BaTiO3 perovskite with 2 Gd on Ba sites and 1 barium vacancy per 8 f.u., lowest arrangement found, stress-free, space group P4mm, pseudocubic axes a ≤ b ≤ c by r2SCAN+rVV10 (remark: not checked against measurements; functionals give different forms of the perovskite cell) => a-axis length 3.872 angstrom, b-axis lattice constant 3.872 angstrom, cell length c 4.193 angstrom, cell volume per formula unit 62.87 Å³, ⟨B–X–B⟩ angle (B = octahedral cation, X = bridging anion) 161.6 °
bare tetragonal SrTiO3(001), TiO2-ended, ordered monolayer of the sulfonic acid C18H38O3S (R-SO3H → RSO3* + H*, R = octadecyl, H* on a surface anion), 2.2 molecules per nm², 2 per cell by rev-vdW-DF2 (remark: this kind of calculation missed its lab check) => monolayer thickness (top atom of the uncoated surface to top atom of the molecules, excluding H) 12.3 angstrom
SiH3Cl(ads) → SiH2Cl(ads) + H(ads) on Si-terminated IrSi(011), axes b < a < c, at an Cl precoverage of 8.9 nm⁻², 1.57 nm² cell by harmonic transition-state theory on r2SCAN+rVV10//rev-vdW-DF2 (remark: the same calculation in rev-vdW-DF2 missed its lab check on clean surfaces' barriers; the layer rearranges into a higher form than its reference, and a lower one may exist; the saddle has no imaginary mode on a rigid slab; DFT didn't follow the whole path) => log10 of the backward rate constant in site⁻¹ s⁻¹ at 300 °C and unit coverages -4.2
4H-carborundum, P_C-Sc_Si, 4H polytype, charge +1, spin 1/2, on the quasi-cubic site of C and the quasi-cubic site of Si, about Cs symmetry, nucleus: Sc with 4 C at 2.07 to 2.37 Å and 1 P at 2.43 Å, part of the defect, 2.14 Å from the atom with the most spin by r2SCAN on HSE06 geometries (remark: not checked against measurements) => e²qQ/h of ⁴⁵Sc 14.3 MHz
C at an interstitial site near the interface between (11-20)-oriented 4H-SiC and its SiO2 overlayer, 0.7 Å into the 4H-SiC from interface 2, bonded to 1 C + 3 Si at charge +2, bonded to 1 C + 3 Si at charge -2 by r2SCAN (remark: one site in one model; includes a wider rearrangement of the stack; the defect moves or rebonds away from this site; not converged with the cell's size; the same calculation in HSE06 missed its lab check) => ε(0/-2) − E_VBM, 4H-SiC 1.97 eV
amorphous indium-gallium oxide (1:2 In:Ga), O atom (neighbours Ga at 1.81 Å (which has 4 O), In at 2.10 Å (6 O), In at 2.11 Å (6 O); 3.83 Å from the defect) at an O vacancy (charge +2; the missing O was bonded to 1 In and 2 Ga; nearest metals Ga at 1.8 Å, Ga at 2.2 Å, In at 2.7 Å, Ga at 3.5 Å and Ga at 3.5 Å), 1 eV broadening, energy scale calibrated to ZnO's measured peak by LAK with a full core hole on r2SCAN geometries (remark: not checked against measurements; a learned potential made the glass; includes a lasting rearrangement of the glass) => O K-edge XAS peak cross-section (1st of 2 peaks) 1.14 Mb, cross section at the 2nd of 2 maxima in the O K-edge NEXAFS 0.85 Mb
antipolar orthorhombic (Pbca) ZrO2 with Ti on 12.5% of the cation sites, clamped to the polar phase's (001) plane at +2% biaxial strain, in its own lowest orientation, one quasi-random Zr28Ti4O64 cell by r2SCAN+rVV10 (remark: not checked against measurements) => total energy relative to the ferroelectric orthorhombic (Pca2_1) film 4.8 meV per formula unit
CH on Si-terminated tetragonal WSi2(112) in the presence of preadsorbed chlorine (4.8 × 10¹⁴ atoms/cm²), 1.24 nm² cell by rev-vdW-DF2 (remark: this method missed its lab check on clean surfaces; the surface itself rearranges) => ΔΔE_ads vs. clean surface (positive = weaker binding) 0.06 eV
amorphous oxide with a metal composition of In:Ga:Zn = 2:1:2, O atom (bonded to 1 In, 1 Ga and 2 Zn; 3.07 Å from the defect) at interstitial H (charge -1; as a hydroxyl; nearest metals Zn at 2.5 Å, In at 2.7 Å, In at 2.8 Å, In at 3.0 Å and Zn at 3.1 Å) by r2SCAN (remark: such values missed their lab check; a learned potential made the glass; metals trap two of the electrons, and in HSE06 such forms are almost never as stable as charge +1; includes a lasting rearrangement of the glass) => ¹⁷O NMR quadrupolar coupling parameter C_Q 2.60 MHz, EFG asymmetry parameter η 0.82
adsorbed Al(CH3)2 on Al-terminated NiAl(100) by rev-vdW-DF2 (remark: this method missed its lab check) => formation energy referenced to solid Al and gas-phase CH4 and H2 0.03 eV
Ruddlesden-Popper-type Sr5Ti4O13 with hafnium substituting for 1 of the titanium atoms in 2 formula units, stress-free, space group C2, the ideal Ruddlesden-Popper cell's axes a ≤ b, single domain at 0 K and fixed strain by r2SCAN+rVV10 with PBEsol's Born charges and ε∞ (remark: this method missed its lab check; functionals disagree on whether it's polar) => a-axis large-signal dielectric constant κ for a ±1 MV/cm field swing 139, P_ind along a at 1 MV/cm 12.26 μC cm⁻², capacitive energy density at an a-axis electric field of 1 MV/cm 4.54 J/cm³
Ta(110) surface carrying 4.3 adsorbed oxygen atoms per nm², with no termination before adsorption, reaction O(g) → O(surface), 0.92 nm² cell by r2SCAN+rVV10 (remark: this method missed its lab check) => average ΔE of reaction over the coverage range from zero to the present coverage -8.23 eV
BN (boron nitride) [F-43m], B_N, charge +3, spin 1/2, about C1 symmetry, nucleus: N with 5 B at 1.58 to 1.71 Å, 1.7 Å from the atom with the most spin by HSE06 (remark: this charge is never the stable one) => net p-electron spin within the atom's projector augmented-wave sphere 0.022 electrons
non-crystalline Ga2O3, O atom (bonded to 2 Ga; to 3 Ga without the defect; 1.68 Å from the defect) at an O vacancy (charge +2; the missing O was bonded to 3 Ga; nearest metals Ga at 1.6 Å, Ga at 2.0 Å, Ga at 2.1 Å, Ga at 3.6 Å and Ga at 3.6 Å) by HSE06 on r2SCAN geometries (remark: such values missed their lab check; a learned potential made the glass; includes a lasting rearrangement of the glass; the sign means little, as η is near 1) => ¹⁷O NMR quadrupolar coupling parameter C_Q 5.38 MHz
Ho-doped polar orthorhombic Hf0.5Zr0.5O2 (Pca2₁) with Ho on 6.25% of cation sites and charge-compensating vacancies on 1.56% of O sites, stress-free, one quasi-random Hf15Zr15Ho2O63 cell, uniform polarization reversal with the polar and spacer layers swapping roles by r2SCAN (remark: not checked against measurements) => energy barrier for polarization reversal 48.2 meV per formula unit, energy offset of the reversed-polarization state from the starting state, without dopant migration 15.6 meV per formula unit, switched charge density along c divided by two (Ps) 46.8 μC cm⁻²
monoclinic zirconium(IV) oxide, Nb_Zr-H_i, in its lowest form at each charge by DD-r2SCAN (remark: not checked against measurements) => V_rel (q = +1, EF = VBM) -3.0 Å³, relaxation volume at charge +1, Fermi level at the bottom of the conduction band -2.7 Å³
SiH3SiHSiH3 adsorbed on the C6H6-precovered, Si-terminated C54-TiSi2(111) surface (1.7 C6H6/nm²), 1.82 nm² cell by rev-vdW-DF2 (remark: this method missed its lab check on clean surfaces; an adsorbate has partly split) => reaction energy of formation from gaseous SiH4 and gaseous H2 -0.82 eV
amorphous gallium-zinc oxide (1:2 Ga:Zn), O atom (neighbours Ga at 1.87 Å (which has 4 O), Ga at 1.91 Å (4 O), Zn at 2.00 Å (4 O), Zn at 2.38 Å (5 O)), defect-free, quenched sample 2, 1 eV broadening, energy scale calibrated to ZnO's measured peak by r2SCAN with a full core hole (remark: not checked against measurements; a learned potential made the glass) => O K-edge XAS peak cross-section (1st of 2 peaks) 1.32 Mb, cross section at the 2nd of 2 maxima in the O K-edge NEXAFS 1.01 Mb
Li substituting for W in amorphous W2C, mean over sites by r2SCAN (remark: not checked against measurements; a learned potential made the glass; only 2 sites gave a value; sites were chosen for an easy hop of the host's atom) => defect-pair binding energy with a neighbouring V_W (positive: attractive, negative: repulsive) -0.54 eV
TaN (tantalum(III) nitride) [P-6m2], Cd dissolved, rich limits set by the pure elements or spontaneous vacancies, ignoring other compounds by optB86b-vdW on r2SCAN geometries (remark: the same calculation in r2SCAN missed its lab check; a structure wasn't relaxed in its final electronic state) => equilibrium activation energy Q for diffusion via Ta vacancies in the Ta-rich limit, measured from its lowest-energy site 6.50 eV, equilibrium activation energy for diffusion by the Ta vacancy mechanism, relative to its most stable site (N-rich limit) 3.83 eV
the reaction Cu(hfac)(vtms)* → Cu(vtms)* + hfac* on Al-terminated θ-CuAl2(001) precovered with 13.7 H per nm², 1.83 nm² cell, hfac: hexafluoroacetylacetonate, vtms: vinyltrimethylsilane, SiC5H12 by rev-vdW-DF2 (remark: the surface itself rearranges; the layer rearranges into a higher form than its reference, and a lower one may exist; may include a further rebuilding of the surface) => length of the breaking Cu-O bond in the transition state 2.44 angstrom, absolute value of the transition-state imaginary frequency, frozen slab 51 cm-1, net Bader charge of the adsorbate at the transition state -2.66 e, zero-point energy contribution to the forward activation barrier -0.01 eV
amorphous oxide with a metal composition of In:Ga:Zn = 3:2:1, Ga atom (bonded to 5 O; 3.35 Å from the defect) at an O vacancy holding one H (charge -1; as H on metal; the missing O was bonded to 2 In and 2 Ga; nearest metals Ga at 1.6 Å, Ga at 1.7 Å, In at 2.5 Å, In at 2.9 Å and In at 3.5 Å) by r2SCAN (remark: not checked against measurements; a learned potential made the glass; metals trap two of the electrons, and in HSE06 such forms are almost never as stable as charge +1; includes a lasting rearrangement of the glass; without the cell's charged background, about 0.2 eV higher per unit of positive charge; with the core hole its sign may differ) => Ga 1s XPS binding energy shift (initial-state approximation) referenced to the mean of all Ga sites in the defect-free film 0.28 eV, defect-induced initial-state shift in the Ga 1s binding energy of the same atom -0.20 eV
Si(100)-2×1 fully terminated by H–Si–Si–H dimers, reaction Si-H* + SiH3(NiPr2) → Si-NiPr2* + SiH4 (ligand's swap with surface hydrogen), 1.18 nm² cell by HSE06-D3(BJ)//r2SCAN+rVV10 with a ωB97M-V cluster correction (remark: not checked against measurements; a higher saddle may lie on the way) => activation energy from the adsorbed state 1.74 eV, energy of the transition state with respect to the infinitely separated reactants 1.19 eV, activation barrier for the reverse reaction, starting from the adsorbed products 1.13 eV, largest energy rise from any state to any later state along the reaction coordinate, including product desorption 1.74 eV
a single In adatom on Ag(100) by transition-state theory on PBEsol with r2SCAN+rVV10's prefactor (remark: the same calculation in r2SCAN+rVV10 missed its lab check on barriers) => hopping rate per path in the easiest direction at 25 °C 2.4e+06 s⁻¹, hopping rate per path in the easiest direction at 100 °C 3.8e+07 s⁻¹, hopping rate per path in the easiest direction at 250 °C 8.9e+08 s⁻¹, hopping rate per path in the easiest direction at 400 °C 5.1e+09 s⁻¹